According to MACE-MPA-0 (machine-learned potential), Mn$_2$N (P$\bar{3}$1m) has a V/N of 9.8 Å³ per atom.
At the DFT (r2SCAN) level, Ag3Cu2NiIn2 (R3m) shows a calculated VBM–CBM gap of 0.00 eV.
According to DFT (r2SCAN), Hg$_3$Cu$_7$ (C2/m) (+1.5% uniaxial deformation along [001]) has an a of 14.02 Å, a lattice parameter b of 3.903 Å, a c of 5.484 Å, a ρ of 12.03 g/cm³, a nearest-neighbor distance averaged over all atoms of 2.619 Å and a shortest bond length from Hg to its first coordination sphere of 2.628 Å.
According to B1WC, Rb$_2$KAu$_3$Sb$_2$ (R$\bar{3}$m) has a calculated VBM–CBM gap of 1.81 eV.
According to DFT-PBEsol, Ir$_2$PtNiSi$_4$ (Amm2) (constrained to the Co$_2$PtNiSi$_4$ lattice) has an average DOS within approximately ±0.2 eV of the Fermi level of 0.319 states/eV per atom.
At the PET-MAD-S 1.6 (machine-learned potential) level, RbBaRhF$_6$ (F$\bar{4}$3m) shows a polycrystalline P-wave velocity of 3.767 km/s, a transverse wave speed c$_T$ in a polycrystalline solid of 2.062 km/s and an elastic-constant Debye temperature T$_D$ of 274.0 K.
At the HSEsol level, LaMn3O4 (Pm-3n) shows a wavenumber of the lowest-lying optical phonon at the Brillouin zone centre (negative if imaginary) of -167.8 1/cm.
At the r²SCANh level, ordered GaAs$_{0.4}$Sb$_{0.6}$ (I$\bar{4}$m2) shows a calculated VBM–CBM gap of 0.80 eV.
At the hybrid DFT (HSE06) level, Ca$_2$BiNbO$_6$ (C2/m) shows a V/N of 13.9 Å³ per atom.
According to PBEsol+U, TiVO$_4$ (Pmc2$_1$) (ε$_{biax}$ = +0.75% in the (001) plane) has a largest single-site spin moment (m$_{max}$) of 1.075 μ_B.
According to PBEsol+DMFT, NbS2 (P-6m2) has a largest long-lived d-shell local moment in the paramagnetic state of 0.249 μ_B, a maximum instantaneous local moment of a d shell of 1.689 μ_B and a mass enhancement factor of 1.162.
According to hybrid DFT (HSE06), CaLaCo4As4 (P4/mmm) has an incompressibility of 99 GPa.